{"formula": "gas-phase reaction CH3C(O)OH + Si(OCH3)(OSiH3)3 → Si(OH)(OSiH3)3 + CH3OC(CH3)O", "case": "second reactant: a molecular model of a methoxy group; surface modeled: silica", "xc": "ωB97M-V//ωB97X-D3(BJ)", "remark": "not checked against measurements", "ΔH‡(298 K) relative to separated reactants on the singlet surface [kJ/mol]": 238.4}
{"formula": "gas-phase reaction GaH2(iPr) → GaH3 + propene", "xc": "ωB97M(2)//PBE0-D3(BJ)", "remark": "the same calculation in ωB97M-V missed its lab check", "ΔH‡_298K for a single step [kJ/mol]": 134.5}
{"formula": "gas-phase reaction GeCl3(NiPr2) → GeHCl3 + iPrN=CMe2", "xc": "CCSD(T)//PBE0-D3(BJ)", "remark": "not checked against measurements", "ΔH‡_298K for a single step [kJ/mol]": 268.9}
{"formula": "the gas-phase reaction HfCl4 + Si(CH3)(OSiH3)3 → Hf(CH3)Cl3 + SiCl(OSiH3)3", "case": "second reactant: a molecular model of a methyl; surface modeled: a low-k organosilicate", "xc": "ωB97M-V//ωB97X-D3(BJ)", "remark": "not checked against measurements; another of the model's groups binds in the highest saddle, which may lie too low", "ΔH‡(298 K) relative to separated reactants on the singlet surface [kJ/mol]": 118.3}
{"formula": "gas-phase reaction Mo((CH3)3CN)2Cl2 → Mo((CH3)3CN)(NH)Cl2 + CH3C(CH2)CH3", "xc": "rev-vdW-DF2//PBE0-D3(BJ)", "remark": "the same calculation in ωB97M-V missed its lab check on main-group barriers", "activation enthalpy ΔH‡ at 298 K, one step [kJ/mol]": 216.1}
{"formula": "the gas-phase ligand exchange SiBr4 + Zn(C2H5)2 → SiBr3CH2CH3 + Zn(C2H5)Br", "xc": "r²SCAN-D4//ωB97X-D3(BJ)", "remark": "not checked against measurements", "ΔH‡(298 K) relative to separated reactants on the singlet surface [kJ/mol]": 77.7}
{"formula": "gas-phase reaction SiHCl3 + (CH3)2NNH2 → SiCl3NHN(CH3)2 + H2", "xc": "PW6B95-D3(BJ)//ωB97X-D3(BJ)", "remark": "the same calculation in ωB97M-V missed its lab check on activation energies", "ΔH‡(298 K) relative to separated reactants on the singlet surface [kJ/mol]": 145.6}
{"formula": "gas-phase reaction Ir(MeCp)(chd) + NH3 → Ir(NH2)(chd) + MeCpH", "case": "chd: 1,3-cyclohexadiene", "xc": "r²SCAN-D4//PBE0-D3(BJ)", "remark": "not checked against measurements; the saddle lies below the separated products; the barrier from the reactants' complex may be much higher", "ΔH‡ (298 K), one step, relative to separated reactants [kJ/mol]": 128.2}
{"formula": "reaction MoO2I2(g) + SiH4(g) → MoO2(SiH3)I(g) + HI(g)", "xc": "r²SCAN-D4//ωB97X-D3(BJ)", "remark": "not checked against measurements", "ΔH‡(298 K) relative to separated reactants on the singlet surface [kJ/mol]": 152.5}
{"formula": "gas-phase reaction Al(CH3CH(CH2)CH3)2Cl → AlH(CH3CH(CH2)CH3)Cl + CH3C(CH2)CH3", "xc": "rev-vdW-DF2//PBE0-D3(BJ)", "remark": "the same calculation in ωB97M-V missed its lab check on main-group barriers; the saddle lies below the separated products", "activation enthalpy ΔH‡ at 298 K, one step [kJ/mol]": 90.7}
{"formula": "gas-phase protolysis CoCp2 + N2H4 → Co(NH2NH)Cp + CpH", "xc": "PBE0-D3(BJ)//ωB97X-D3(BJ)", "remark": "the same calculation in ωB97M-V missed its lab check on activation energies", "enthalpy barrier at 298 K with respect to the free reactants on the doublet potential energy surface [kJ/mol]": 104.6}
{"formula": "gas-phase reaction SiI3OC(CH3)(CHC(CH3)(O)) → CH3CCC(CH3)O + SiI3OH", "xc": "ωB97M(2)//PBE0-D3(BJ)", "remark": "the same calculation in ωB97M-V missed its lab check on main-group barriers", "activation enthalpy ΔH‡ at 298 K, one step [kJ/mol]": 308.2}